Simulation summary

Q: What does r²SCAN give for Si(111) with a PtZn overlayer?
A: The γ_int is 0.03 J/m2.

Q: What does r²SCAN give for AlN(0001) with an YSe overlayer?
A: The γ_int is 1.46 J/m2.

Task: estimate the r²SCAN result for Si(001) with a V₂C overlayer.
Answer: γ_int 1.42 J/m2

Task: estimate the r²SCAN result for ScSe on H-terminated diamond(111).
Answer: γ_int -1.29 J/m2

Q: What does r²SCAN give for RhO2 on diamond(111)?
A: The γ_int is 2.12 J/m2.

Q: What does r²SCAN give for Si(001) with a PtSb overlayer?
A: The γ_int is 0.18 J/m2.

Task: estimate the r²SCAN result for YRh on AlN(000-1).
Answer: γ_int 1.62 J/m2

Q: What does r²SCAN give for SiGe(001) with a Zr₂Si overlayer?
A: The γ_int is 0.91 J/m2.

Q: What does r²SCAN give for 4H-SiC(000-1) with a Ta₅Si₃ overlayer?
A: The γ_int is 2.57 J/m2.

Q: What does r²SCAN give for Ru2Si on Si(111), with segregated C?
A: The γ_int is 0.46 J/m2.

Task: estimate the r²SCAN result for GaN(000-1) with a PdAs₂ overlayer.
Answer: γ_int 1.79 J/m2

Task: estimate the r²SCAN result for AlGaN₂(0001) with a RhGe overlayer.
Answer: γ_int 1.61 J/m2